DFT results

Crystal; Space group; System; Functional; Remark; Result
isolated slab with 6 metal-atom layers built from bulk P21/c HfO2 in the (-111) orientation; -; 2×1 cell, bare, doped with 1 Si for Hf per 87 Å² cell, dopants in the second cation layer; one-shot HSE06 on r2SCAN+rVV10 orbitals and geometries; not checked against measurements; energy to dissolve Si, consuming low cristobalite and producing monoclinic HfO2 2.386 eV per Si
one H substituting for O in amorphous In-Ga-Zn oxide (In:Ga:Zn = 1:4:1); -; H attached to Ga (1.59 Å) and a second Ga (1.99 Å), 2.46 Å from the closest O, charge state q = +1; DFT (r2SCAN); "a learned potential made the glass; this method's wavenumbers just missed their lab check"; "highest hydrogen mode frequency, harmonic 1841 cm⁻¹; QTAIM charge of H -0.47 e"
ZrSi2; Cmcm; Zr-rich by 0.2 at.%; RPBE + transition-state theory with r2SCAN vibrations; "the same calculation in r2SCAN missed its lab check on diffusion in compounds; a lower path may exist"; "E_a of the net-transport (non-tracer) diffusivity of Si along a at 300 °C 1.18 eV; base-10 logarithm of the net-transport diffusion coefficient of silicon along [100], as distinct from its tracer value, in cm²/s at 100 °C -19.2; base-10 logarithm of the net-transport diffusion coefficient of silicon along [100], as distinct from its tracer value, in cm²/s at 300 °C -13.6; base-10 logarithm of the net-transport diffusion coefficient of silicon along [100], as distinct from its tracer value, in cm²/s at 400 °C -12.1"
a shorted capacitor of wurtzite Al0.67Sc0.33N (0001) between Ti-ended TiN(111) electrodes; -; 12 cation planes thick, ordered alloy with zigzag chains of the rarer cation, rock-salt TiN strained to fit the film, abrupt single-domain model; LDA on r2SCAN+rVV10 geometries; "not checked against measurements; the electrode is strained by up to 5.6%"; internal electric field along the film normal (positive along the polarization) 3.4 MV/cm
IrBr3; C2/m; -; optB88-vdW//rev-vdW-DF2; "not checked against measurements; has imaginary modes"; enthalpy of formation (from solid Ir and Br₂ gas) -0.6 eV/atom
Ni3Y2Si5; Ibam; r²SCAN meta-GGA geometry, axes labelled b, a, c from longest to shortest; PBEsol + Boltzmann transport with a constant mean free path; not checked against measurements; "transverse ordinary magnetoresistance Δρ/ρ_0 (three-axis mean, B × mean free path = 100 T·nm) 4.6 %; transverse ordinary magnetoresistance Δρ/ρ_0 (three-axis mean, B × mean free path = 1000 T·nm) 100 %; longitudinal orbital MR ratio [ρ(B) − ρ(0)]/ρ(0) at Bℓ = 100 T nm, three-axis mean 2.0 %; longitudinal orbital MR ratio [ρ(B) − ρ(0)]/ρ(0) at Bℓ = 1000 T nm, three-axis mean 33 %"
bare InP(110); -; "Hf atom (in Cl3Hf; bonded to 3 Cl, and to P of the surface) of the adsorbed product of the step HfCl4 → HfCl3* + Cl*, coverage 0.68 per nm²"; r2SCAN ΔSCF on r2SCAN+rVV10 geometries; "not checked against measurements; the product may have lower forms; less sure for a transition metal in a compound"; initial-state component of the Hf 4f7/2 binding energy shift with respect to Hf coordinated by 4 Cl atoms in gaseous HfCl4 0.11 eV
α-quartz SiO2(0001) with 9.7 geminal silanols per nm²; -; ordered monolayer of the silanetriol C10H7F17O3Si (O-H* + R-Si(OH)3 → O-Si(OH)2R* + H2O, R = 1H,1H,2H,2H-perfluorodecyl), 2.44 molecules per nm², 1 per cell; rev-vdW-DF2; "this kind of calculation missed its lab check; the silanes aren't cross-linked"; d_SAM (top uncoated-surface atom to top adsorbate atom, excl. H) 10.5 Å
added nitrogen atom in amorphous WN; -; in one simulation cell, at the energetically most favorable site, 1.99, 1.99, 2.07 and 2.23 Å from neighboring W atoms; DFT (r2SCAN); a learned potential made the glass; "Bader charge Q_B of nitrogen -1.34 e; partial atomic volume Ω_N (rough estimate) 3.7 Å3; displacement of the most displaced host atom (W) 0.17 Å"
a-InGaO (In:Ga = 2:1); -; "O atom (bonded to 2 In and 2 Ga; 2.44 Å from the defect) at interstitial H (charge +1; as a hydroxyl; nearest metals Ga at 2.4 Å, In at 2.4 Å, Ga at 2.6 Å, Ga at 2.6 Å and In at 2.8 Å)"; DFT (r2SCAN); "such values missed their lab check; a learned potential made the glass; includes a lasting rearrangement of the glass; the sign means little, as η is near 1"; "C_Q (e²qQ/h) of ¹⁷O 1.69 MHz; EFG asymmetry parameter η 0.93"
wurtzite GaN with Ca on 16.7% of the cation sites and Ta on 8.33% of the cation sites; -; stress-free, one quasi-random Ga36Ca8Ta4N48 cell, single domain; DFT (LDA); not checked against measurements; "second-order elastic constant C11 265 GPa; second-order elastic constant C12 127 GPa; second-order elastic constant C13 111 GPa; second-order elastic constant C33 252 GPa; second-order elastic constant C44 66 GPa"
elementary step CH3NH2* + * → CH3NH* + H* on tetragonal MoSi2(112) with Si termination; -; -; harmonic transition-state theory on RPBE//rev-vdW-DF2; -; "log₁₀ of the forward rate constant k_f (s⁻¹) at 200 °C 4.2; log₁₀ of the forward rate constant k_f (s⁻¹) at 300 °C 5.7; log₁₀ of the forward rate constant k_f (s⁻¹) at 400 °C 6.7; 300 °C reverse rate constant per site at unit coverages, log10(k/s⁻¹) -0.6; log10 of the reactive sticking coefficient at 300 °C -5.3"
reaction NH3* + O* → NH2* + OH* on the Ru(0001) surface; -; -; optB88-vdW//rev-vdW-DF2; the same calculation in rev-vdW-DF2 missed its lab check; activation barrier from reactants adsorbed at infinite separation 1.14 eV
non-crystalline InGaZnO4 with 6.9 surface OH groups per square nanometer; -; reaction O-H* + MoO2Cl2 → O-MoOCl2(OH)*, A = 1.16 nm² per cell; optB88-vdW//r2SCAN+rVV10; "not checked against measurements; one patch of a glass that a learned potential made; the slab has a lower form"; ΔE, separated reactants → adsorbed products, annealed surface -1.51 eV
AlH3(N(CH3)3) adsorbed on Al/Sc-terminated Al3Sc(111) precovered with 6.9 Cl per nm²; -; in-plane cell area 1.16 nm²; r2SCAN+rVV10//rev-vdW-DF2; "the same calculation in rev-vdW-DF2 missed its lab check on clean surfaces; an adsorbed state may be short-lived; it may split as it lands"; "binding energy to the surface (negative if bound) -1.42 eV; change in adsorption energy relative to the clean surface (positive = weaker binding) 0.21 eV"
dissociative electron ionisation of an isolated IrO2Br2 molecule giving neutral IrOBr2, O⁺ and 2 outgoing electrons; -; -; CCSD(T)//ωB97X-D3(BJ); "not checked against measurements; some of this molecule's thresholds have a large triples correction"; 0 K thermochemical limit for the reaction 16.79 eV